DFT results

DFT-PBEsol predicts that a (111)-oriented rock-salt MgO/ZnO superlattice (repeat unit of 3 + 1 cation layers, cell fully relaxed in R-3m, pseudocubic a, b, c from shortest to longest) (remark: the same calculation in r2SCAN+rVV10 missed its lab check) has a soft-mode frequency along the a axis of 123 cm^-1, a wavenumber of the soft transverse optical phonon polarised along b of 123 cm^-1, a frequency of the soft mode polarized along c of 123 cm^-1, a fractional soft-mode contribution to ε_ion along a of 0.12, a soft-mode fraction of the ionic dielectric constant along b of 0.12 and a soft-mode fraction of the ionic dielectric tensor component ε_ion,cc of 0.12.

r2SCAN ΔSCF on r2SCAN+rVV10 geometries gives an F atom (in F5Mo; bonded to Mo; F-Mo 1.87 Å) of reacted MoF6 (split into F5Mo (on O) and F (on Hf)) on aminated monoclinic HfO2(001), with 3.8 bridging NH2 and 3.8 bridging OH per nm² (coverage 0.95 per nm²) (remark: its lab check passed, but had no case like this; the surface is metastable, as it has a lower form; other products may be lower; less sure, as electrons probably drifted into a level that the hole pulls down) a F 1s core ionization energy (relative to the vacuum level of the surface with no adsorbate, calibrated using one experimental peak) of 688.62 eV.

harmonic transition-state theory on RPBE//rev-vdW-DF2 gives the loss of one Cl atom from adsorbed RuCl₂(CO)₃ to the Ru(0001) surface, leaving RuCl(CO)₃* and Cl*, at a CH₃ precoverage of 3.9 per nm² (cell cross-section 1.02 nm^2) (remark: it may split as it lands; may be too fast, as any rise to the separated fragments isn't counted) a log10 of the forward rate constant in s⁻¹ at 200 °C of 10.4, a log10 of the forward rate constant in s⁻¹ at 300 °C of 10.7 and a log10 of the forward rate constant in s⁻¹ at 400 °C of 10.9.

harmonic transition-state theory on rev-vdW-DF2 gives the reaction MoH2Cp2* → MoH2(Cp)* + (Cp)* on Mo(110) precovered with 11.4 NH per nm² (1.75 nm² cell) (remark: this method missed its lab check on clean surfaces' barriers; may be too fast, as any rise to the separated fragments isn't counted) a log10 of the reactive uptake coefficient at 300 °C, excluding site blocking by the layer of -13.7.

DD-RSH-CAM predicts that substitutional Ti on the Cd site (Ti_Cd) in ordered Mg₀.₇₅Cd₀.₂₅Te [P-43m, no. 215] (ordered phase of the alloy) (remark: this method missed its lab check on levels) has a zero-phonon line (ZPL) for electron capture at q = +1 of 2.30 eV, a relaxation energy E_rel (electron capture, initial charge +1) of 0.34 eV, a mean phonon energy ħω for electron capture at q = +1 of 25 meV, a lower bound on the HR factor for electron capture at charge +1 of 13.6, a classical electron capture barrier for charge state +1 of 2.80 eV and a luminescence band maximum for radiative capture of an electron by the defect with charge +1 of 1.96 eV.

r2SCAN+rVV10 predicts that a Cu atom (in CHCuO2; bonded to 2 O and C, and to 2 O of the surface) of the adsorbed product of the step O-Cu(hfac)* + HCOOH → O-Cu(O2CH)* + Hhfac (earlier: Cu(hfac)2 binds at O-H and loses hfac as Hhfac) on α-cristobalite SiO₂ (101) with silanol number α_OH = 4.9 nm⁻² (single silanols) (coverage = 0.61/nm2) (remark: the product may have lower forms) has a length of the shortest copper–oxygen bond of 1.95 Å, a distance from Cu to its farthest bonded O neighbor of 2.01 Å, a copper–carbon bond length of 2.30 Å, a d_min(Cu_ads–O_surf) of 1.85 Å, a max. Cu-O bond length (adsorbate-substrate) of 2.07 Å and a vertical distance above the highest heavy atom of the adsorbate-free surface of 0.6 Å.

r2SCAN with a full core hole gives an O atom (neighbours Zn at 1.89 Å (which has 4 O), Zn at 1.90 Å (4 O), Zn at 1.91 Å (4 O)) in amorphous Ga-Zn oxide (Ga:Zn = 1:1) (defect-free, quenched sample 3, 1 eV broadening, energy scale calibrated to ZnO's measured peak) (remark: not checked against measurements; a learned potential made the glass) an O K-edge absorption cross section at the 1st of 4 peaks of 1.07 Mb, an oxygen K-edge photoabsorption cross section at peak 2 of 4 of 1.00 Mb, a σ_abs at the 3rd of 4 O K-edge peaks of 0.50 Mb and a cross section at the 4th of 4 maxima in the O K-edge XANES of 0.48 Mb.

DFT-PBEsol gives Hf randomly substituted for Cu in Cu [Fm-3m, no. 225] (concentration of 2.9 per 100 host sites) a typical d_NN(Hf–Hf) of 4.00 Å, a typical interatomic distance from hafnium to the closest copper atom of 2.58 Å and a typical d_NN(Cu–Cu) of 2.49 Å.

r2SCAN ΔSCF on r2SCAN+rVV10 geometries predicts that an O atom (bonded to H and C, and to Rh of the surface) of intact adsorbed tBuOH on bare Rh(111) (coverage 1.01 per nm²) (remark: its lab check passed, but had no case like this) has a binding energy of the O 1s photoemission line (zero at the Fermi level, calibrated using one measured line) of 532.61 eV.

RPBE//rev-vdW-DF2 predicts that the surface reaction N₂H₄(ads) → NH₂NH(ads) + H(ads) on Ir(111) precovered with 1.2 ethylcyclopentadienyl groups per nm² (cell cross-section 1.61 nm^2) (remark: not checked against measurements) has a reaction energy E_rxn, non-interacting separate adsorbates of 0.18 eV.

r2SCAN+rVV10 predicts that one triplet O2 molecule in amorphous As2Se3 (at one cell's bottleneck, centred 1.79 Å from the nearest atom of the undisturbed glass, closest contact O to Se 2.81 Å) (remark: not checked against measurements; a learned potential made the glass; the search can miss sites where the gas takes an electron or reacts; a lower path may be missing; the top is approximate, as no saddle converged) has a permeation barrier (highest point on the lowest-barrier path through the glass, relative to the free gas) of 0.70 eV, an E_TS − E_min for diffusion (TS: highest point of the easiest path through the glass, min: lowest-energy site) of 0.86 eV and a zero-point contribution to the permeation barrier of 0.03 eV.

DFT-r2SCAN predicts that an O atom (bonded to 3 Ga; 2.27 Å from the defect) at interstitial H (charge +1; as a hydroxyl; nearest metals Ga at 2.4 Å, Ga at 2.4 Å, Ga at 2.8 Å, Zn at 3.0 Å and Ga at 3.1 Å) in amorphous 1:4:1 indium-gallium-zinc oxide (remark: such values missed their lab check; a learned potential made the glass) has a nuclear quadrupole coupling constant C_Q of ¹⁷O of 5.00 MHz and an EFG tensor asymmetry of 0.63.

DFT-r2SCAN gives AlSb [F-43m] (in shear on (111) along [-1-12], other stresses relaxed) a volume strain ε_V under 21% applied shear strain of -0.6 %, a volume strain ε_V under 24.5% applied shear strain of -0.7 %, a volume strain ε_V under 28% applied shear strain of -0.9 % and a volume strain ε_V under 31.5% applied shear strain of -1.4 %.

r2SCAN ΔSCF on r2SCAN+rVV10 geometries predicts that a C atom (bonded to O, and to Ge of the surface) of intact adsorbed CO on bare Ge(100) p(2×2) surface with tilted dimers (coverage = 0.78/nm2) (remark: less sure, as electrons probably drifted into a level that the hole pulls down) has a C 1s core ionization energy (relative to the vacuum level of the surface with no adsorbate, calibrated using one experimental peak) of 291.51 eV.

r2SCAN+rVV10 predicts that the removal of one surface atom as NH3(g) on GaN(0001), with OH on three in four of the top Ga atoms and H2O on the rest, after adsorbing 3.8 HCl per nm² (1.05 nm² cell) (remark: not checked against measurements; a rebuilt layer, which a real surface needn't reach; an upper bound; the polar slab has an unscreened field; the starting surface has a lower form) has a lowest removal energy found among the sites, with any ligands supplied by the surface of 1.47 eV.

r2SCAN+rVV10 predicts that an O vacancy near the interface of SiO2 on the polar faces of 4H-SiC (3.5 Å into the amorphous SiO2 from interface 1, the Si face, (0001), of 4H-SiC against SiO2, total charge 0, reaction: Si-Si + NH3 → Si-NH2 + H-Si) (remark: one path at one site in one model; the bonds that change differ from those named; not checked against measurements) has a formation energy of the initial state from the neutral site and gas-phase NH₃ of -0.90 eV and an energy of the final state with respect to the neutral site plus free NH₃ of -1.30 eV.

r2SCAN+rVV10 gives MoO₂Cl₂ on the bare 4H-SiC(11-20) surface (coverage 0.93 × 10¹⁴ cm⁻², molecular state) (remark: partly dissociated, with a bond stretched by over 18%) a Bader charge on the adsorbate (net, positive for electron loss) of -1.54 e, an adsorbate-induced shift of the vacuum level of -0.08 eV and an absolute net spin population of the adsorbate from Hirshfeld analysis of 0.94 μ_B.

transition-state theory on rev-vdW-DF2//r2SCAN+rVV10 predicts that the reaction SiH3* + H* → SiH4(g) (recombinative desorption) at an adatom and the nearest rest atom (N-SiH3 and Al-H) on otherwise hydrogen-terminated AlN(0001) 2×2 surface with nitrogen adatoms (periodic surface cell, 1.00 nm²) (remark: r2SCAN+rVV10 missed its lab check on barriers; the products lie above the transition state) has a decadic logarithm of the kinetic constant for passing over the barrier, k in s⁻¹, at 1100 °C of 2.3, a decadic logarithm of the kinetic constant for passing over the barrier, k in s⁻¹, at 1350 °C of 3.9 and a decadic logarithm of the kinetic constant for passing over the barrier, k in s⁻¹, at 1600 °C of 5.0.

HSE06 ΔSCF on r2SCAN+rVV10 geometries predicts that a C atom (bonded to H, N and 2 C; C-N 1.47 Å, C-C 1.54 Å) of intact adsorbed SiH3(NiPr2) on ZrO₂(-111) (monoclinic, hydroxylated, bridging OH at 4.5 nm⁻²) (coverage = 0.75/nm2) (remark: its lab check passed, but had no case like this; a bond of the surface opens) has a C 1s core ionization energy (relative to the vacuum level of the surface with no adsorbate, calibrated using one experimental peak) of 290.09 eV.

HSE06 ΔSCF on r2SCAN geometries gives an interstitial H atom complexed with substitutional Ta on the W site (Hᵢ–Ta_W) in 2H-WSe₂ [P6₃/mmc, no. 194] (2H polytype, at the measured lattice, charge 0, atom: Se with 2 W at 2.54 Å and 1 Ta at 2.55 Å, 2.5 Å from the defect) (remark: such values missed their lab check, which had only other elements) a Se 3d core-level binding energy shift from the defect-free crystal of -0.23 eV.

LAK on r2SCAN geometries predicts that orthorhombic MgZnO₂ (Pmc2₁) doped with Hf at 3.12% of the Mg sites, i.e. 6.6×10²⁰ Hf per cm³ (long-range-ordered alloy, regularly spaced neutral dopants, constrained to the pristine r2SCAN cell, no SO coupling) (remark: not checked against measurements) has an E_F − E_CBM of the pure host at equal electron concentration with a homogeneous compensating background charge of 1.087 eV.

ωB97M-V//ωB97X-D3(BJ) gives the reactant complex of the gas-phase protolysis MoH2Cp2 + HBr → MoHCp2Br + H2 (calculated as a singlet) (remark: not checked against measurements) an enthalpy at 298 K with respect to the infinitely separated reactants of -32.4 kJ mol⁻¹.

DD-RSH-CAM gives substitutional Cd on the Y site (Cd_Y) in YAl₃N₄ (yttrium aluminum nitride) [Cm, no. 8] (ordered phase of the alloy) (remark: this charge state isn't settled) a shortest Cd–N bond length, q = +3 of 2.09 Å, a Cd off-site displacement, q = +3 of 0.43 Å, a shortest Cd–N bond length, q = 0 of 2.15 Å, a Cd off-site displacement, q = 0 of 0.17 Å, a shortest Cd–N bond length, q = -1 of 2.15 Å and a Cd off-site displacement, q = -1 of 0.07 Å.

r2SCAN+rVV10 gives the ligand transfer F* + Ga(NMe2)3 → NMe2* + GaF(NMe2)2, which hands NMe2 to a top Al atom (originally bonded to 6 F) on α-AlF3(01-12) at its sixfold site (1.92 nm² cell) a length of the newly formed N-Al bond in the product of 2.02 Å.